{"formula": "substrate-free ZrO2 film 8 cation layers thick, cut parallel to the (112) plane of the tetragonal P42/nmc crystal", "case": "indexed on a 3.6 × 3.6 × 5.2 Å cell, with 3 × (O added as a peroxide) on each face per 37 Å² cell", "xc": "r²SCAN+rVV10", "remark": "not checked against measurements; the bare film is only metastable", "energy to add oxygen from O2 to the adsorbate-free film as peroxide, per added atom (negative if downhill) [eV]": 0.247, "change in ionization potential relative to the bare film (from the bulk VBM, averaged over both surfaces) [eV]": 1.62}
{"formula": "fluorinated rutile SnO2(110) slab with 9.3 surface F per nm²", "case": "reaction Sn* + 4 F* + 2 THF(g) → Sn vacancy + SnF4(THF)2(g) at a top Sn atom (originally bonded to 5 O and 1 F), 1.29 nm² cell", "xc": "ωB97M-V//r²SCAN+rVV10", "remark": "not checked against measurements; sensitive to the slab's thickness", "overall reaction energy, normalized per atom removed [eV]": 3.84}
{"formula": "otherwise clean Si(111)-2×2 with adatoms", "case": "band of the Ge-H stretch of GeH bonded to three Si (one mode per cell) at the reacting site before the step H* + H* → H2(g) (at an adatom and the nearest rest atom (Si-H and Ge-H)), 1.5 nm² cell", "xc": "r²SCAN+rVV10", "harmonic frequency ω [cm^-1]": 2072, "0→1 transition wavenumber (Morse oscillator estimate) [cm^-1]": 1993, "harmonic wavenumber with deuterium substituted for hydrogen [cm^-1]": 1474}
{"formula": "the reaction Ti(CH3)Cl3* + H* → TiCl3* + CH4* on Si-terminated C54-TiSi2(111) precovered with 17.6 H per nm²", "case": "1.36 nm² cell", "xc": "optB88-vdW//rev-vdW-DF2", "remark": "the same calculation in rev-vdW-DF2 missed its lab check on clean surfaces' barriers; the surface itself rearranges; the layer rearranges into a higher form than its reference, and a lower one may exist; it may split as it lands; the layer has a lower arrangement that the search missed; the barrier may be far too high, as the path may not begin at the reactant's lowest pose; the search may have missed a lower arrangement of the layer; may include a further rebuilding of the surface", "activation barrier with respect to the separately adsorbed reactants [eV]": 1.43}
{"formula": "bare (10-10) face of AlN", "case": "Cl atom (in Cl4Si2; bonded to Si, and to Al of the surface; one of 2 alike) of reacted Si2Cl6 (split into Cl4Si2 (on Al and N) and 2 × Cl (on Al)), coverage 1.08 per nm²", "xc": "r²SCAN on r²SCAN+rVV10 geometries", "remark": "other products may be lower", "ground-state Bader charge of Cl [e]": -0.79, "final-state Bader charge of Cl, including the core-hole charge [e]": -0.08, "Bader electrons gained by the adsorbate upon core-hole creation (overestimates the charge transfer)": 0.20, "spread of the Cl 2p3/2 initial-state shifts across like atoms (highest minus lowest) [eV]": 0.09}
{"formula": "4H-silicon carbide", "case": "(Mg_Si + V_C) complex, 4H polytype, charge -2, Cs symmetry, local vibrational mode: the 2nd highest of 3, mostly of atoms other than the defect's Mg, in a phonon gap", "xc": "RPBE at r²SCAN's lattice", "remark": "its lab check passed, but had no case like this", "harmonic frequency ω [cm^-1]": 680}
{"formula": "low-cristobalite SiO2(101) carrying 4.9 single silanol (≡Si–OH) sites per nm²", "case": "etch step (*CH2)(*O)2SiF + CH3F(g) → (*CH2)(*O)SiF2 + *OCH3 (CH3F breaking the Si-O back bond; CH2 in place of one of the site's O neighbours), 1.63 nm² cell", "xc": "transition-state theory on r²SCAN+rVV10", "remark": "this method missed its lab check on barriers; a lower path may exist", "log10 of the forward rate per vacant site (s⁻¹) from the gas at a reactant partial pressure of 1 Torr and 25 °C": -47.6, "log10 of the forward rate per vacant site (s⁻¹) from the gas at a reactant partial pressure of 1 Torr and 250 °C": -26.6, "log10 of the forward rate per vacant site (s⁻¹) from the gas at a reactant partial pressure of 1 Torr and 600 °C": -15.2, "common logarithm of the rate coefficient in s⁻¹ for crossing the barrier from the adsorbed state at 25 °C": -44.2, "common logarithm of the rate coefficient in s⁻¹ for crossing the barrier from the adsorbed state at 250 °C": -20.5, "common logarithm of the rate coefficient in s⁻¹ for crossing the barrier from the adsorbed state at 600 °C": -7.9}
{"formula": "S-substituted α-PbO2-type TiO2 (1 S_O per 16 f.u.)", "case": "stress-free, space group P1", "xc": "r²SCAN+rVV10", "remark": "not checked against measurements; the α-PbO2-type cell's phonons weren't tested", "average bond length at the Ti sites [Å]": 1.941, "CN_eff(Ti)": 5.3}
{"formula": "zinc-blende ZnTe", "case": "Ge_Zn, net spin 0 μB at charge +2 and 1 μB at charge +1", "xc": "HISS", "ΔQ in the one-dimensional configuration coordinate diagram (+2/+1) [amu^½ Å]": 3.38, "largest shift in atomic position between the relaxed +2 and +1 charge states [Å]": 0.13}
{"formula": "a-In–Ga–Zn–O with cation ratio In:Ga:Zn = 3:1:1", "case": "O atom (of those within 4 Å) whose 1s level changes most at an O vacancy (charge 0)", "xc": "r²SCAN", "remark": "such values missed their lab check; a learned potential made the glass; some sites may ionize in a larger cell; some sites aren't minima in HSE06; some sites include a lasting rearrangement of the glass", "mean abs(C_Q) of ¹⁷O over 31 sites [MHz]": 3.59, "smallest magnitude of C_Q = e²qQ/h for ¹⁷O among 31 sites [MHz]": 1.00, "highest absolute value of C_Q(¹⁷O) across 31 sites [MHz]": 6.47, "¹⁷O NQCC (C_Q) magnitude scatter (1σ, N = 31 sites) [MHz]": 1.53, "mean magnitude of the ¹⁷O quadrupolar coupling constant C_Q over the 3 sites coordinated by 2 In and 1 Ga [MHz]": 4.56, "average of abs(C_Q) for oxygen-17 over the 3 sites where it is bound to 2 In, 1 Ga and 1 Zn [MHz]": 3.19}
{"formula": "amorphous ternary oxide containing gallium and zinc in a mole ratio of 2 to 1", "case": "Ga atom (bonded to 4 O; 3.88 Å from the defect) at an O vacancy (charge +2; the missing O was bonded to 2 Ga and 1 Zn; nearest metals Zn at 1.7 Å, Ga at 2.2 Å, Ga at 2.6 Å, Ga at 3.1 Å and Zn at 3.1 Å)", "xc": "LAK on r²SCAN geometries", "remark": "such values missed their lab check; a learned potential made the glass; includes a lasting rearrangement of the glass", "⁷¹Ga QCC (C_Q) [MHz]": -5.0}
{"formula": "amorphous InGaZnO4 of low density (5.24 g/cm³)", "case": "In atom (neighbours O at 2.06, 2.10, 2.15 and 2.16 Å; nearest metal Zn at 2.91 Å; 1.86 Å from the defect) at an O vacancy with one H 3.8 Å away (charge 0; as H on metal; the missing O was bonded to 1 In and 2 Zn; the metals nearest to the vacant site are Zn at 1.8 Å, In at 1.9 Å, Zn at 2.1 Å, Zn at 2.5 Å and Zn at 3.2 Å)", "xc": "r²SCAN", "remark": "not checked against measurements; a learned potential made the glass; this method's Ga and In couplings were 30 to 70% too small in two measured radicals; the isotropic part lacks core polarization; this form is never the stable one in HSE06", "isotropic hyperfine constant A_iso of ¹¹⁵In [MHz]": 944, "weakest principal hyperfine coupling to the indium-115 nucleus [MHz]": 892, "intermediate-magnitude principal value of the ¹¹⁵In hyperfine tensor [MHz]": 904, "principal ¹¹⁵In hyperfine coupling constant of greatest magnitude [MHz]": 1036}
{"formula": "supported Zn_6 cluster on bare InP(110)", "case": "lowest form found, unreacted with the surface", "xc": "GGA-PBEsol", "remark": "the same calculation in r2SCAN+rVV10 missed its lab check", "formation energy per atom with respect to bulk metal [eV]": 0.48, "cohesive energy per atom of the adsorbed cluster, including its bonding to the surface, vs. free atoms (positive = bound) [eV]": 1.10, "energy required to break up into separate 4- and 2-atom clusters on the surface [eV]": 0.55, "energy required to break up into separate 3- and 3-atom clusters on the surface [eV]": -0.13}
{"formula": "TiO2:Y,Sb (rutile, 1 Y_Ti + 1 Sb_Ti in 16 f.u.)", "case": "lowest arrangement found, stress-free, space group Cm, the ideal rutile cell's axes a ≤ b", "xc": "DFT-LDA", "remark": "not checked against measurements; the rutile cell can't hold a distortion that may lower it; functionals disagree on how polar it is; the cell is polar, so this may be a frozen ferroelectric's response; undoped rutile TiO2 comes out much too soft; includes local shifts around the defects", "ionic polarisation (point-charge model, formal valences) [μC cm⁻²]": 3.9}
{"formula": "antipolar orthorhombic (Pbca) ZrO2 with N on 1.56% of the anion sites and F on 1.56% of the anion sites", "case": "stress-free, Zr32O62NF cell", "xc": "r²SCAN+rVV10", "CN_eff(Zr)": 6.8, "d_mean(Zr), bond length [Å]": 2.151, "CN_eff(O)": 3.4, "d_mean(O), bond length [Å]": 2.148, "CN_eff(N)": 4.0, "d_mean(N), bond length [Å]": 2.118}
{"formula": "a shorted capacitor of polar (Pca21) Hf0.5Zr0.5O2 (001) between Mo(110) electrodes", "case": "8 cation planes thick, ordered alloy, bcc Mo strained to fit the film, abrupt single-domain model, polarization counted from cubic fluorite, with 1/2 O removed and 1/2 F added for each outermost cation at its top interface, polarized toward the top interface", "xc": "LDA on r²SCAN+rVV10 geometries", "remark": "not checked against measurements", "out-of-plane electric field in the film (negative when opposite to the polarization) [MV/cm]": 0.3}